Computed values

LuSbO4 (C2/c)
functional: SevenNet-l3i5 (machine-learned potential)
formation enthalpy: -2.40 eV atom⁻¹

BiYK2Se2S2 (P2/m)
functional: DFT (PBEsol)
formation enthalpy: -1.33 eV atom⁻¹

Ca3Sr3SiS8 (R-3m)
functional: SevenNet-0 (machine-learned potential)
formation enthalpy: -1.77 eV atom⁻¹

MoHfC2 (R3m)
functional: HSE06 hybrid DFT
formation enthalpy: -0.53 eV atom⁻¹

InLaSe2 (Amm2)
functional: mBEEF
formation enthalpy: -1.45 eV atom⁻¹

NiCu2SiS4 (I-42m)
functional: rMS-RPBEl
remark: not the ground state; doubtful: it includes the strain energy of another functional's geometry
formation enthalpy: -0.29 eV atom⁻¹

Ga2CuAuTe3Se (Cm)
functional: HSE06 hybrid DFT
formation enthalpy: -0.39 eV atom⁻¹

TiSn2Te6 (P-3m1)
functional: r2SCAN+D3(BJ)
formation enthalpy: -0.34 eV atom⁻¹

Pd5Ge (C2/m)
functional: AM05
remark: doubtful: it includes the strain energy of another functional's geometry
formation enthalpy: -0.30 eV atom⁻¹

CrNb (Pm-3m)
functional: RPA@r2SCAN
formation enthalpy: 0.05 eV atom⁻¹

ordered In0.75Al0.25As0.25Sb0.75 (Pm)
functional: DFT (PBEsol)
formation enthalpy: -0.10 eV atom⁻¹

AsSb3Se4Te2 (Pm)
functional: r2SCAN+rVV10
formation enthalpy: -0.15 eV atom⁻¹

Cu4TaMg (F-43m)
functional: r2SCAN+SOC
formation enthalpy: 0.10 eV atom⁻¹

V2MgSe4 (C2/m)
functional: HSE06 hybrid DFT
remark: doubtful: a missing or small moment may come from starting with too little spin, or none
formation enthalpy: -0.98 eV atom⁻¹

AuIn4As5 (Imm2)
functional: BEEF-vdW
formation enthalpy: -0.08 eV atom⁻¹

YLaS2 (P4/mmm)
functional: rev-vdW-DF2
formation enthalpy: -2.23 eV atom⁻¹

Al3Au4 (I4/mmm)
functional: DFT-LDA
remark: doubtful: it includes the strain energy of another functional's geometry
formation enthalpy: -0.42 eV atom⁻¹

AlRbSe2 (R-3m)
functional: BEEF-vdW
formation enthalpy: -0.97 eV atom⁻¹

ZrMgSb (P4/nmm)
functional: r2SCAN meta-GGA
formation enthalpy: -0.64 eV atom⁻¹

Co2VSi2 (I4/mmm)
functional: DFT (PBEsol)
formation enthalpy: -0.40 eV atom⁻¹

ordered PtSi1.5Ge0.5 (Pm)
functional: MACE-MPA-0 (machine-learned potential)
formation enthalpy: -0.44 eV atom⁻¹

Cu3Pd4 (R3)
functional: vdW-DF-cx
remark: doubtful: it includes the strain energy of another functional's geometry
formation enthalpy: -0.08 eV atom⁻¹

ordered AlP0.125As0.75Sb0.125 (R3m)
functional: DFT (PBEsol)
formation enthalpy: -0.39 eV atom⁻¹

MgLa2N2 (I4/mmm)
functional: DFT (PBEsol)
formation enthalpy: -1.08 eV atom⁻¹

TiSb2O6F2 (P-3)
functional: MS1
remark: doubtful: it includes the strain energy of another functional's geometry
formation enthalpy: -1.87 eV atom⁻¹

Al2GaB6 (R-3m)
functional: RPA@PBEsol
remark: doubtful: it includes the strain energy of another functional's geometry
formation enthalpy: 0.10 eV atom⁻¹

Y4NO3 (Pm-3m)
functional: DFT (PBEsol)
formation enthalpy: -2.73 eV atom⁻¹

NaTlS2 (R-3m)
functional: DFT (PBEsol)
formation enthalpy: -0.56 eV atom⁻¹

ScYN2 (R3m)
functional: r2SCAN meta-GGA
formation enthalpy: -2.03 eV atom⁻¹

SnGe5 (P-4m2)
functional: PET-OMAD-S (machine-learned potential)
formation enthalpy: 0.03 eV atom⁻¹

WTi (Pmm2)
functional: PET-OMAD-S (machine-learned potential)
formation enthalpy: 0.03 eV atom⁻¹

Sn2CGe (Fmm2)
functional: BEEF-vdW
formation enthalpy: 0.52 eV atom⁻¹